{"compound": "In-Zn-O in the amorphous phase (In:Zn at. ratio 1:1)", "system": "Zn atom (bonded to 4 O; 3.94 Å from the defect) at interstitial H (charge +1; as a hydroxyl; nearest metals Zn at 2.5 Å, Zn at 2.6 Å, Zn at 2.6 Å, Zn at 2.7 Å and Zn at 2.7 Å)", "method": "LAK on r2SCAN geometries", "remark": "such values missed their lab check; a learned potential made the glass; the structure isn't a minimum in HSE06; includes a lasting rearrangement of the glass", "⁶⁷Zn quadrupole coupling C_Q (eQV_zz/h) [MHz]": 14.3}
{"compound": "the reaction CCHCHCHCCC* → CCCHCHCCC* + H* on Mo(110)", "method": "harmonic transition-state theory on optB88-vdW//rev-vdW-DF2", "remark": "the same calculation in rev-vdW-DF2 missed its lab check on barriers; the barrier may be far too high, as the path may not begin at the reactant's lowest pose", "log10(k_f/s⁻¹) at 200 °C": 7.9, "log10(k_f/s⁻¹) at 300 °C": 8.8, "log10(k_f/s⁻¹) at 400 °C": 9.4, "log10(k_rev/s⁻¹) at 300 °C, per site at unit coverages": 3.8}
{"compound": "c-[C(CH2CH3)CH2CH2CH2CH] adsorbed on NiSi2(111) with Si termination", "method": "detailed balance with unit sticking on optB88-vdW//rev-vdW-DF2", "remark": "the same calculation in rev-vdW-DF2 missed its lab check on binding energies", "desorption rate constant at 200 °C, log10(k/s⁻¹)": 6.7, "desorption rate constant at 300 °C, log10(k/s⁻¹)": 8.8, "desorption rate constant at 400 °C, log10(k/s⁻¹)": 10.3}
{"compound": "monoclinic HfO2", "space_group": "P21/c", "system": "Cu on Hf's site, net spin 2 μB at charge -1 and 1 μB at charge -2, in a metastable form at charge -2", "method": "DD-r2SCAN", "remark": "the spin is unsure; the host also self-traps holes; such barriers missed their lab check, and real ones can be far lower", "non-radiative hole-capture barrier by Marcus theory, starting from charge state -2 [eV]": 0.33}
{"compound": "low-density a-InGaZnO4 (ρ = 4.75 g/cm³)", "system": "H atom (neighbours Ga at 1.56 Å (which has 3 O); nearest O at 2.70 and 2.84 Å) at an O vacancy holding one H (charge 0; as H on metal; the missing O was bonded to 2 In and 1 Ga; nearest metals Ga at 1.7 Å, In at 2.7 Å, Zn at 3.3 Å, Ga at 3.3 Å and In at 3.4 Å)", "method": "HSE06 on r2SCAN geometries", "remark": "a learned potential made the glass", "s-channel spin population in the atom's projector augmented-wave sphere [electrons]": 0.001}
{"compound": "reaction IrF6(g) + 6 AlCl3(g) + 3 H2(g) → Ir(s) + 6 AlCl2F(g) + 6 HCl(g)", "method": "r2SCAN+rVV10//rev-vdW-DF2", "remark": "this method missed its lab check, putting depositions too far uphill", "electronic energy change of the reaction, ΔE [eV]": -7.30, "ΔG_rxn (200 °C, each gas at 1 bar) [eV]": -9.11, "ΔG_rxn (300 °C, each gas at 1 bar) [eV]": -9.48, "ΔG_rxn (400 °C, each gas at 1 bar) [eV]": -9.86}
{"compound": "OH-terminated amorphous Al2O3 (7.2 OH nm⁻²)", "system": "reaction O-H* + Mo(PhEt)2 → O-Mo(PhEt)(PhEt·H)* (Mo(PhEt)2 = bis(ethylbenzene)molybdenum) at a full inhibitor layer of acetylacetone (enol) (bound by Hacac + OH* → C5H7O2* + H2O; 3.6 per nm²), 1.11 nm² cell", "method": "r2SCAN+rVV10", "remark": "not checked against measurements; a higher saddle may lie on the way; crowded by its periodic images; one patch of a glass that a learned potential made; the slab has a lower form", "activation barrier from the adsorbed state [eV]": 4.71}
{"compound": "Si(100)-(2×1), with one Cl on each dimer atom", "system": "etch step (*Si)2(*SiCl)SiCl + MeOH(g) → (*Si)2(*SiCl)Si(OCH3) + HCl(g) (MeOH replacing Cl), 1.18 nm² cell", "method": "RPBE//r2SCAN+rVV10", "remark": "r2SCAN+rVV10 missed its lab check on barriers", "activation energy from the adsorbed state [eV]": 1.37, "ΔE‡ measured from the separated reactants [eV]": 1.44, "E_a,rev (from adsorbed products) [eV]": 0.37, "effective activation energy E_a,eff (largest rise from any state to any subsequent state, desorption included) [eV]": 1.44}
{"compound": "CoSi2(111) surface reaction SiCl3N(C(CH3)(NCH(CH3)2))(CH(CH3)2) → iPr-amd + SiCl3 (Si termination, all species adsorbed)", "system": "iPr-amd: N,N'-diisopropylacetamidinate", "method": "optB88-vdW//rev-vdW-DF2", "remark": "the same calculation in rev-vdW-DF2 missed its lab check; a lower, chelated state may have been missed; a lower path, on which other bonds change too, may exist", "energy barrier for the surface reaction from the adsorbed initial state [eV]": 2.21}
{"compound": "In-Zn-O in the amorphous phase (In:Zn at. ratio 1:5)", "system": "In atom (bonded to 5 O; 3.55 Å from the defect) at interstitial H (charge -1; as H on metal; nearest metals Zn at 1.6 Å, Zn at 1.7 Å, Zn at 2.7 Å, Zn at 2.7 Å and Zn at 2.8 Å)", "method": "LAK on r2SCAN geometries", "remark": "such values missed their lab check, which had only other elements; a learned potential made the glass; usually not the lowest form at this charge", "nuclear quadrupole interaction constant C_Q(¹¹⁵In) [MHz]": 197}
{"compound": "gas-phase reaction [NbF5]2 → 2 NbF5", "method": "a collision-limit estimate on CCSD(T)//PBE0-D3(BJ)", "remark": "not checked against measurements", "log10 of the upper-bound first-order rate constant (s⁻¹) in the high-pressure limit at 200 °C": 7.0, "log10 of the upper-bound first-order rate constant (s⁻¹) in the high-pressure limit at 300 °C": 9.0, "log10 of the upper-bound first-order rate constant (s⁻¹) in the high-pressure limit at 400 °C": 10.3}
{"compound": "an O vacancy in amorphous In-Ga-Zn oxide (In:Ga:Zn = 1:3:6)", "system": "mean over sites, Fermi level at the conduction band minimum, against ½O2", "method": "HSE06 (relaxed in HSE06)", "remark": "a learned potential made the glass; not checked against measurements", "formation energy in charge state +2 [eV]": 3.92}
{"compound": "gaseous ZrCpH3", "system": "name: (cyclopentadienyl)trihydridozirconium", "method": "r2SCAN-D4//ωB97X-D3(BJ)", "remark": "not checked against measurements", "vertical ionization energy [eV]": 9.25, "adiabatic ionization energy (rearranged cation) [eV]": 7.10, "vertical EA [eV]": 0.33, "adiabatic electron affinity (AEA) [eV]": 0.70, "VDE of the anion [eV]": 0.97}
{"compound": "clean TiO2(110) (rutile)", "system": "etch step *OH + *OH → *O + H2O(g) (H2O forming from OH and a neighbouring OH; once the site has reacted with 2 HBr), 1.15 nm² cell", "method": "transition-state theory on rev-vdW-DF2//r2SCAN+rVV10", "remark": "not checked against measurements; sensitive to the slab's thickness; the initial surface may have a lower form; the products lie above the transition state", "base-10 logarithm of the rate constant over the barrier, in s⁻¹, at 25 °C": -7.4, "base-10 logarithm of the rate constant over the barrier, in s⁻¹, at 250 °C": 1.4, "base-10 logarithm of the rate constant over the barrier, in s⁻¹, at 600 °C": 6.0}
{"compound": "epitaxial Ti strained to the in-plane lattice of Ag(111)", "method": "r2SCAN+rVV10", "remark": "this method missed its lab check on wetting", "formation energy per atom of monolayer 1 relative to the unstrained bulk metal (negative = wetting) [eV]": 0.73, "ΔE per atom for adding monolayer 2 from unstrained bulk metal [eV]": -0.27, "ΔE per atom for adding monolayer 3 from unstrained bulk metal [eV]": 0.14, "Δγ for the first monolayer, bulk-metal reference [J m-2]": 1.62, "−E_ads per atom for the first monolayer, relative to free atoms (positive = bound) [eV]": 4.15, "first-monolayer subsurface energy relative to the surface overlayer, per atom (negative if burial is favoured) [eV]": -0.47}
{"compound": "B2H6 adsorbed on bare monoclinic ZrO2(-111)", "system": "coverage 0.75 per nm², intact", "method": "RPBE-D3//r2SCAN+rVV10", "remark": "not checked against measurements; at best metastable, as a reacted form is lower in r2SCAN+rVV10", "adsorption energy E_ads (negative = exothermic) [eV]": -0.50}
{"compound": "aqueous-phase rupture of the Si–O linkage by the H2PO4⁻ ion in a silylated oxide or low-permittivity film modeled as the cluster Si(CH3)3-OSi(OH)3", "system": "3 further explicit waters, etchant at 1 mol/L, direct path with no adduct", "method": "B3LYP-D4/C-PCM", "remark": "this method missed its lab check", "free energy rise between the two structures that determine the ωB97M-V barrier (25 °C) [kJ mol⁻¹]": 121.7}
{"compound": "the reaction Ta(CH3CH(CH2)CH3)(CH3)3Cl* + H* → Ta(CH3)3Cl* + CH3CH(CH3)CH3* on Al-terminated Al3Ta(110)", "method": "rev-vdW-DF2", "remark": "this method missed its lab check; a lower minimum lies just before the saddle", "activation energy E_a (reference: reactants adsorbed separately) [eV]": 0.57}
{"compound": "In-Zn-O in the amorphous phase (In:Zn at. ratio 1:3)", "system": "Zn atom (bonded to 4 O; 3.85 Å from the defect) at interstitial H (charge -1; as a hydroxyl; nearest metals Zn at 2.3 Å, Zn at 2.3 Å, Zn at 2.4 Å, Zn at 2.5 Å and Zn at 2.7 Å)", "method": "LAK on r2SCAN geometries", "remark": "such values missed their lab check; a learned potential made the glass; it may ionize in a larger cell; metals trap two of the electrons, and in HSE06 such forms are almost never as stable as charge +1; includes a lasting rearrangement of the glass", "⁶⁷Zn quadrupole coupling C_Q (eQV_zz/h) [MHz]": 18.5}
{"compound": "Cu2O(100) surface bearing 5.6 bridging OH groups per nm², representing the native oxide of copper", "system": "reaction HfCl4 → HfCl3* + Cl* at a full inhibitor layer of aniline (bound by aniline + OH* → C6H6N* + H2O; 4.2 per nm²), less one molecule per cell,, 1.43 nm² cell, gas at 10 Pa", "method": "transition-state theory on r2SCAN+rVV10", "remark": "not checked against measurements; a lower path may exist; from a constrained structure, not a true saddle; the top may be a constrained point on the way into the layer; with estimated vibrations", "Arrhenius activation energy of the surface reaction starting from the adsorbed state at 250 °C [eV]": 0.78, "lg(A/s⁻¹) for the forward reaction of the adsorbed reactant, T = 250 °C": 13.5, "log k (base 10, k in s⁻¹) for the surface reaction from the adsorbed state at 250 °C": 5.9, "decadic logarithm of the reverse reaction rate constant, k in s⁻¹, at 250 °C": 2.3, "log10(r_fwd / s⁻¹) per site at 250 °C, reverse reaction neglected": 4.1}
{"compound": "clean Rh(111) surface", "system": "C atom (bonded to H and 2 C, and to Rh of the surface; one of 6 alike) of intact adsorbed benzene, coverage 1.01 per nm²", "method": "RPBE ΔSCF on r2SCAN+rVV10 geometries", "remark": "not checked against measurements", "core-level C 1s binding-energy shift (relative to C bonded to H and 2 C in gaseous C6H6, after adding the adsorbate-free surface's work function) [eV]": -0.96}
{"compound": "gas-phase reaction [Al(vinyl)3]2 → 2 Al(vinyl)3", "method": "a collision-limit estimate on r2SCAN-D4//PBE0-D3(BJ)", "remark": "not checked against measurements", "log10 of the upper-bound first-order rate constant (s⁻¹) in the high-pressure limit at 200 °C": 6.0, "log10 of the upper-bound first-order rate constant (s⁻¹) in the high-pressure limit at 300 °C": 8.1, "log10 of the upper-bound first-order rate constant (s⁻¹) in the high-pressure limit at 400 °C": 9.6}
{"compound": "two-atom system of uncharged He and Tc in free space", "system": "lowest electronic state found, spin-unrestricted", "method": "scalar-relativistic r2SCAN", "⟨S**2⟩ at r = 0.07 Å": 0.77, "⟨S**2⟩ at r = 0.1 Å": 3.75, "⟨S**2⟩ at r = 0.125 Å": 3.75, "⟨S**2⟩ at r = 0.15 Å": 3.75, "⟨S**2⟩ at r = 0.2 Å": 3.75, "⟨S**2⟩ at r = 0.25 Å": 3.75}
{"compound": "bixbyite In2O3", "space_group": "Ia-3, No. 206", "system": "Au_In center, in its lowest form at each charge", "method": "DFT-HSE06", "remark": "not checked against measurements", "defect relaxation volume in charge state +2 at E_F = E_VBM [Å³]": -2.3, "trace of the relaxation volume tensor for q = +2, E_F at the CBM [Å³]": 9.6, "dΔE_f/dε for (001) in-plane biaxial strain (positive in tension), q = +2, ε_F = 0 at the VBM [meV/%]": 25, "strain derivative of the defect formation energy for uniaxial stress along [110] (tensile strain positive), charge state +2, E_F at the VBM, minimum over defect orientations [meV/%]": -7, "maximum strain derivative of the defect formation energy over orientations, uniaxial tension along [110], charge state +2, Fermi level at the VBM [meV/%]": 24}
{"compound": "gaseous Rh(iPr-amd)(CO)2⁺", "system": "cation of: dicarbonyl(N,N'-diisopropylacetamidinato)rhodium", "method": "ωB97M-V//ωB97X-D3(BJ)", "spin multiplicity of the lowest electronic state": 2}
{"compound": "H3PO4 attack on a GeF3-OSiH3 cluster representing oxidized SiGe with Ge–O bond rupture in aqueous medium", "system": "3 further explicit waters, etchant at 1 mol/L, associative path", "method": "LC-ωPBE-D3(BJ)/SMD//B3LYP-D4", "remark": "this method missed its lab check; in ωB97M-V/SMD it lies below a neighboring minimum, so is no barrier from that side", "relative Gibbs energy of the third transition state (hydrogen transfer, 25 °C, separated reactants = 0) [kJ mol⁻¹]": -42.9}
{"compound": "OH-terminated amorphous SiO2 (4.1 OH nm⁻²)", "system": "reaction O-H* + SiMe2(tBu)(NMe2) → O-SiMe2(tBu)* + HNMe2 (SiMe2(tBu)(NMe2) = (tert-butyl)(dimethylamino)dimethylsilane), 1.45 nm² cell", "method": "r2SCAN+rVV10", "remark": "one patch of a glass that a learned potential made; the slab has a lower form", "d_TS(H–N) of the bond formed in the reaction [Å]": 1.04, "d_TS(Si–O) of the bond formed in the reaction [Å]": 2.39, "d_TS(O–H) of the bond cleaved in the reaction [Å]": 1.69, "d_TS(Si–N) of the bond cleaved in the reaction [Å]": 1.92, "lower limit of the transition-state imaginary frequency [cm-1]": 88, "ZPE correction to E_TS (reference: separated reactants) [eV]": 0.15}
{"compound": "sinoite (Si2N2O)", "system": "H_i-O_N, charge -1, spin 1/2, about C1 symmetry, nucleus: N with 3 Si at 1.69 to 1.82 Å, 1.82 Å from the atom with the most spin", "method": "PBEsol on HSE06 geometries", "remark": "this charge is never the stable one", "a_iso(¹⁴N) [MHz]": 52.5, "nitrogen-14 anisotropic hyperfine parameter (A∥ − a)/2 [MHz]": 4.05, "e²Qq/h (¹⁴N) [MHz]": -1.96, "net spin within the atom's Voronoi cell [electrons]": 0.107}
{"compound": "reaction [Ni(H2O)6]²⁺ + CH3O3S⁻ ⇌ [Ni(CH3O3S)(H2O)5]⁺ + H2O in aqueous solution", "system": "ligand, in any protonation state: methanesulfonate", "method": "PBE0-D3(BJ)/SMD//B3LYP-D4 with no outer waters", "remark": "the same calculation in ωB97M-V/SMD missed its lab check; the method's mean absolute error on like measurements is 8.8 log units", "log10 of the complex formation constant at 25 °C": 3.4}
{"compound": "transformation of CH3C(O)OOH plus SiH(GeH3)2(SiH3) into CH3COOH plus SiH(GeH3)(SiH3)(OGeH3) under aqueous conditions", "system": "undissociated molecules at 1 mol/L in pure water, no explicit solvent", "method": "PBE0-D3(BJ)/SMD//B3LYP-D4", "remark": "checked against only a few measurements", "Gibbs free energy of reaction at 25 °C [kJ mol⁻¹]": -386.0}
{"compound": "the gas-phase abstraction Ir(MeCp)(cod) + CH3 → Ir(cyclo[CH2CH2CHCHCH2CHCHCH])(MeCp) + CH4", "system": "cod: 1,5-cyclooctadiene", "method": "ωB97X-D3(BJ)", "ΔS of reaction at 1 bar and 298 K [J/(mol K)]": 2.6, "reaction zero-point energy change ΔE_ZPE [kJ mol⁻¹]": 1.4}
{"compound": "hydrogenated amorphous silicon carbonitride (SiCN:H) with 39% H (modelled as Si36N22C28H54)", "system": "reaction Si-CH3 + HF → Si-F + CH4 of one molecule with one Si-CH3 bond, at one 1.86 Å bond picked for a low transition state, with the attacked Si bonded to 2 N and 2 C, and the leaving C to 3 H and 1 Si at angles of 110°, 111° and 112° to the bond", "method": "r2SCAN on r2SCAN+rVV10 geometries", "remark": "the same calculation in r2SCAN+rVV10 missed its lab check on reaction energies; the glass is a bond-switching model", "ΔE_r (free gas + empty glass → reacted glass + free gaseous byproduct, < 0 if favorable) [eV]": -1.71}